Computed values

## hafnium oxide HfO2 in Pca21, W dopant on a Hf site, charge +1, spin 1/2, about C1 symmetry, nucleus: Hf with 7 O at 2.02 to 2.24 Å, 3.39 Å from the atom with the most spin
PBEsol on HSE06 geometries results
remark: the electron may be partly the host's own
Voronoi spin population of the atom: 0.009 electrons

## BAs in F-43m, in shear on (110) along [1-10], other stresses relaxed
DFT (r2SCAN) results
ε⊥ (normal to the slip plane) at shear strain γ = 21%: -1.5 %
ε⊥ (normal to the slip plane) at shear strain γ = 24.5%: -2.1 %
ε⊥ (normal to the slip plane) at shear strain γ = 28%: -3.0 %
ε⊥ (normal to the slip plane) at shear strain γ = 31.5%: -3.9 %
ε⊥ (normal to the slip plane) at shear strain γ = 35%: -4.9 %
ε⊥ (normal to the slip plane) at shear strain γ = 38.5%: -5.9 %

## amorphous Al2O3 with 7.2 OH per nm², O atom (bonded to H and P; accepting an H bond from O, donating an H bond to O) of intact adsorbed BuPO3H2, coverage 0.45 per nm²
r2SCAN ΔSCF on r2SCAN+rVV10 geometries results
remark: its lab check passed, but had no case like this; one small patch, and a learned potential made the glass; the surface is metastable, as it has a lower form
O 1s core-level binding energy (CLBE, from the surface's pre-adsorption vacuum level, aligned to one measured peak): 538.42 eV
O 1s CLS relative to the substrate component: 2.39 eV
initial-state contribution to the O 1s core-level shift relative to the substrate peak: 1.77 eV
ΔBE_final(O 1s) vs. substrate peak: 0.62 eV

## SiCl* on Si-precovered Ni-terminated δ-Ni2Si(100) (cell axes ordered b < a < c, 15.3 Si per nm²), 1.05 nm² cell
optB88-vdW//rev-vdW-DF2 results
remark: the same calculation in rev-vdW-DF2 missed its lab check on clean surfaces; the surface itself rearranges
formation energy relative to SiH4(g), HCl(g) and H2(g): -1.12 eV
change in E_ads with respect to the pristine surface (positive = less strongly bound): 0.54 eV

## indium- and antimony-doped TiO2 anatase (1 In and 1 Sb in place of titanium in 16 formula units), lowest arrangement found, stress-free, space group P1, the ideal anatase cell's axes a ≤ b, single domain at 0 K and fixed strain
DFT-PBEsol results
remark: the same calculation in r2SCAN+rVV10 missed its lab check; functionals disagree on whether it's polar; seems to include a switch that may be irreversible; the cell is polar, so this may be a frozen ferroelectric's response
εr along a between E = −1 and +1 MV/cm: 80.1
P(1 MV/cm) − P(0) along a in the stiffer sense: 4.82 μC/cm2
a-axis stored energy density U at 1 MV/cm for the stiffer polarity: 2.32 J/cm³
induced dipole moment per unit volume along a at 1 MV/cm (softer bias polarity): 9.19 μC/cm2
volumetric energy density on charging to 1 MV cm⁻¹ in the dielectrically softer sense along a: 2.53 J/cm³

## bare Ag(111), band of the symmetric C-H stretch of CH3 bonded to N (2 modes per cell) at the reacting site after the step SiMe3(NMe2) → SiMe3* + NMe2*, 1.2 nm² cell
rev-vdW-DF2 results
remark: such values missed their lab check in r2SCAN+rVV10; the product may have lower forms
mean harmonic wavenumber weighted by IR intensity: 2835 cm⁻¹

## α-quartz SiO2 in P3221, interstitial Cu atom next to a Ga dopant on a Si site, charge +1, spin 1/2, about C1 symmetry, nucleus: Ga with 4 O at 1.74 to 1.91 Å, part of the defect, 2.8 Å from the atom with the most spin
DD-PBE0 on HSE06 geometries results
Voronoi spin population of the atom: -0.001 electrons

## bare Ti(0001), ordered monolayer of the amine C6H7N (R-NH2 → RNH2*, R = phenyl), 3.85 molecules per nm², 2 per cell
rev-vdW-DF2 results
remark: this kind of calculation missed its lab check; r2SCAN+rVV10's magnetism here may be an artefact; such changes were mostly too negative; not every molecule is bonded to the surface; a ring has leant over, and binds through its carbons; without spin, though the layer may be magnetic
work-function modification Δϕ due to the coating: -1.32 eV

## unsupported 6-cation-layer ZrO2 (101) slab cleaved from the tetragonal P42/nmc phase, indexed on a 3.6 × 3.6 × 5.2 Å cell, bare, doped with 1 Ca for Zr and 1 O vacancy per 45 Å² cell, dopants in the outermost cation layer
r2SCAN on r2SCAN+rVV10 geometries results
remark: not checked against measurements
Ca solution energy with rock-salt CaO as the Ca source and monoclinic ZrO2 as the sink: -1.374 eV per Ca
change in vacuum-level offset upon doping (face nearer the dopants minus far face): -0.53 eV

## 2H-AlN, Zn dopant on an Al site next to an Y dopant on an Al site, charge -1, atom: Zn with 4 N at 2.01 to 2.02 Å, part of the defect
r2SCAN ΔSCF results
remark: such values missed their lab check, which had only other elements
Zn 2p core-level binding energy shift relative to substitutional Zn on the Al site in charge state -1: 0.08 eV
initial-state Zn 2p binding-energy shift with respect to the Zn_Al defect with charge -1: 0.18 eV
final-state component of the Zn 2p CLS (vs. Zn_Al with q = -1): -0.10 eV

## sublimation 1/2 Ti2(iPr-amd)2Cl6(s) → TiC8Cl3H17N2(g), molecular crystal, space group P21/c, 2 formula units per primitive cell
rev-vdW-DF2 results
remark: this method missed its lab check on differences between like compounds; this functional's sublimation energies depend on the pseudopotentials
static-lattice sublimation energy: 121.5 kJ/mol
ΔH_subl at T = 298 K: 117.4 kJ/mol

## an O vacancy in a stack of monoclinic HfO2(001) between Ti3AlC(001) electrodes, 4.3 Å from the electrode's outer plane at interface 2, in the monoclinic HfO2, at a site bonded to 4 Hf, 7.5×10¹³ per cm²
DFT (r2SCAN) results
remark: one site in one model; unstable Bader basins
number of electrons transferred from the defect to the electrode (Bader): -0.04

## amorphous In-Ga-Zn-O (In:Ga:Zn = 1:2:1), In atom (bonded to 5 O; 3.96 Å from the defect) at interstitial H (charge +1; as a hydroxyl; nearest metals Ga at 2.5 Å, Ga at 2.5 Å, Zn at 2.9 Å, In at 3.0 Å and In at 4.0 Å)
HSE06 on r2SCAN geometries results
remark: such values missed their lab check, which had only other elements; a learned potential made the glass; includes a lasting rearrangement of the glass; the sign means little, as η is near 1
indium-115 quadrupolar coupling C_Q: -156 MHz

## additional He atom in a-WSi2, mean over cells, without zero-point energy
DFT (r2SCAN) results
remark: not checked against measurements; a most stable site has a host atom moved to another place, and a lower one may have been missed; for H in metallic glasses such barriers are mostly above the measured ones; a learned potential made the glass
diffusion energy barrier: 2.58 eV

## near-interface oxygen interstitial in a-HfO2/ML-WSe2, 0.1 Å into the monolayer WSe2 from interface 1, bonded to 1 Hf + 1 Se at charge 0, bonded to 3 Hf at charge -2
TASK results
remark: one site in one model; shallow levels aren't counted; the defect moves or rebonds away from this site; its depth differs with its charge
stable charge state across the band gap of monolayer WSe2: -2 e

## Ta(CH3)3(NH2)Cl + NH3 → Ta(CH3)3(NH2)2 + HCl (gas-phase protonolysis)
ωB97X-D3(BJ) results
newly formed Ta–N bond distance in product 1: 2.01 Å
MBO(Ta–N) for the new bond in the first product: 1.18
Hirshfeld partial charge on the Ta atom of the first product: 0.72 e
length of the new hydrogen–chlorine bond in the second reaction product: 1.28 Å
Mayer bond order of the new H-Cl bond in the second product: 0.99

## Hf0.5Zr0.5O2 (polar orthorhombic Pca2₁) doped with Zn on 3.12% of the cation sublattice and charge-balanced by vacancies on 1.56% of O sites, (111) film at 0% biaxial strain, one quasi-random Zr16Hf15ZnO63 cell, uniform polarization reversal with oxygen crossing the cation planes, through Pbcm
r2SCAN+rVV10 results
volume per cation site at the transition state: 33.00 Å^3
computed energy gap (at the transition state): 3.8 eV

## Cl diffusion along the Σ11 (113)[1-10] symmetric tilt grain boundary in bcc Mo
RPBE results
remark: the same calculation in r2SCAN missed its lab check
substitutional Cl energy relative to the most stable Cl site there: 0.37 eV
ΔE of the Cl interstitial or interstitialcy vs. the most stable Cl configuration there: 0.00 eV

## P42/nmc-phase HfO2 whose cation sites are 6.25% La and whose O sites are 1.56% vacant, the vacancies compensating the dopant, clamped to the polar phase's (001) plane at -2% biaxial strain, in its own lowest orientation, one quasi-random Hf30La2O63 cell
DFT-PBEsol results
remark: the same calculation in r2SCAN+rVV10 missed its lab check; the tetragonal cell is distorted, and is tetragonal only on average
film energy relative to the polar orthorhombic phase (Pca2_1) film: 24.8 meV per formula unit

## the reaction Mo((CH3)3CN)2(N(CH3)2)2* → Mo((CH3)3CN)2(CH3NCH2)(N(CH3)2)* + H* on Si-terminated tetragonal MoSi2(112) precovered with 19.4 Mo per nm², 1.65 nm² cell
optB88-vdW//rev-vdW-DF2 results
remark: the same calculation in rev-vdW-DF2 missed its lab check on clean surfaces' barriers; the clean surface was searched harder than the layer; only an estimate, as no saddle converged
ΔEa,app (covered − clean), with gas-phase reference states: -3.83 eV

## wet-chemical oxidation of the Si-C bond in a SiOCH low-k dielectric (Si(OH)2F-CH3 cluster) by aqueous H2O2, 3 further explicit waters, etchant at 1 mol/L, multistep oxidation
ωB97M-V/C-PCM//B3LYP-D4 results
remark: this method missed its lab check; probably too high, as this functional overestimates saddles with a long O-O bond
Gibbs free energy barrier at 25 °C (largest rise from the reactants or any preceding minimum): 157.3 kJ/mol
log10(k_Eyring/s⁻¹) per bond at 25 °C with 1 mol/L etchant: -14.8

## amorphous ternary oxide containing gallium and zinc in a mole ratio of 2 to 1, Zn atom (with a share of the trapped electrons; neighbours O at 1.94, 2.12 and 2.13 Å; nearest metal Ga at 2.39 Å; 4.01 Å from the defect) at interstitial H (charge -1; as a hydroxyl; nearest metals Ga at 2.5 Å, Zn at 2.5 Å, Ga at 2.5 Å, Ga at 2.7 Å and Ga at 2.8 Å)
LAK ΔSCF on r2SCAN geometries results
remark: not checked against measurements; a learned potential made the glass; metals trap two of the electrons; without the cell's charged background, about 0.2 eV higher per unit of positive charge
ΔEB(Zn 2p) with respect to the pristine-film Zn average: 0.31 eV

## nickel silicide Ni3Si in Pm-3m, L12 structure, in tension along [100], other stresses relaxed
DFT (r2SCAN) results
remark: run without spin, though a magnetic state lies lower at the highest stress
transverse strain ε⊥ orthogonal to [010] and the load under an applied tensile strain of 1%: -0.3 %
transverse strain ε⊥ orthogonal to [010] and the load under an applied tensile strain of 2.5%: -0.8 %

## the gas-phase silylation Ir(cod)Cp + SiH4 → Ir(SiH3)(cod) + CpH, cod: 1,5-cyclooctadiene
PW6B95-D3(BJ)//ωB97X-D3(BJ) results
remark: not checked against measurements; a lower saddle may exist
TS enthalpy at 298 K relative to separated reactants (singlet pathway, step 2 of 2): 125.4 kJ/mol

## 4H-SiC, C-site vacancy next to a Sc dopant on a Si site, on the hexagonal site of C and the quasi-cubic site of Si, net spin 0 μB at charge +1 and 1 μB at charge 0
DD-r2SCAN results
transition level ε(0/+) measured from the VBM: 1.63 eV
transition level ε(0/+) measured down from the CBM: 1.87 eV

## solid C4HF10Sb (SMILES FC(F)(F)[C](F)(F)[SbH][C](F)(F)C(F)(F)F), molecular crystal, space group P21/c, 4 formula units per primitive cell, an ordered model of a disordered crystal
rev-vdW-DF2 results
⟨Sb–C⟩: 2.271 Å
closest intermolecular Sb···F contact: 3.45 Å
closest intermolecular Sb···H contact: 3.57 Å
closest intermolecular F···F contact: 2.90 Å

## InF3(01-12), reaction In* + 3 F* + 2 CH3CN(g) → In vacancy + InF3(CH3CN)2(g) at a top In atom (originally bonded to 6 F), 1.17 nm² cell
r2SCAN+rVV10 results
remark: not checked against measurements
net reaction energy per atom removed: 3.23 eV

## amorphous In-Ga-Zn-O (In:Ga:Zn = 5:1:6), O atom (bonded to 4 In; 2.89 Å from the defect) at interstitial H (charge -1; as a hydroxyl; nearest metals Zn at 2.4 Å, Zn at 2.4 Å, In at 2.6 Å, In at 2.7 Å and Ga at 3.1 Å)
HSE06 on r2SCAN geometries results
remark: such values missed their lab check; a learned potential made the glass; it may ionize in a larger cell; metals trap two of the electrons, and in HSE06 such forms are almost never as stable as charge +1
electric quadrupole coupling constant C_Q of the O-17 nucleus: 2.75 MHz

## diamond cubic Si in Fd-3m, Bi on Si's site next to interstitial N, charge +1, spin 1/2, about Cs symmetry, nucleus: Si with 4 Si at 2.36 Å, 9.56 Å from the atom with the most spin
hybrid DFT (HSE06) results
remark: sensitive to the k-mesh
Voronoi spin population of the atom: 0.019 electrons
s-projected spin magnetization within the atom's PAW sphere: 0.002 electrons
l = 1 component of the spin population in the atom's PAW sphere: 0.005 electrons
d-projected spin magnetization within the atom's PAW sphere: 0.001 electrons

## H/Ge(100)-(2×1) with H-Ge-Ge-H dimers, etch step (*Ge)2(*GeH)Ge• + CH3Cl(g) → (*Ge)2(*GeH)GeCl + CH3(g) (the dangling bond taking Cl from CH3Cl), 1.28 nm² cell
RPBE//r2SCAN+rVV10 results
remark: not checked against measurements
E_ads = E(surface + reactant) − E(surface) − E(reactant): 0.19 eV
reaction energy ΔEr (free reactants → free products): 0.21 eV
ΔE_rxn from isolated reactants to adsorbed products (before desorption): 0.25 eV
E_des of the gaseous product: -0.04 eV

## aqueous equilibrium [Ce(H2O)8]³⁺ + C4H4O4²⁻ ⇌ [Ce(C4H4O4)(H2O)8]⁺, ligand, in any protonation state: succinate
LC-ωPBE-D3(BJ)/SMD//B3LYP-D4 with no outer waters results
remark: the same calculation in ωB97M-V/SMD missed its lab check; the method's mean absolute error on like measurements is 10.4 log units
log₁₀ K_bind (25 °C): 12.5

## aq. reaction producing Cd(OH)2(H2O)2 + TeH2 from H2O + Cd(OH)(TeH)(H2O)2, undissociated molecules at 1 mol/L in pure water, no explicit solvent
LC-ωPBE-D3(BJ)/SMD//B3LYP-D4 results
remark: checked against only a few measurements
free-energy change ΔG from reactants to products at 25 °C: 100.2 kJ/mol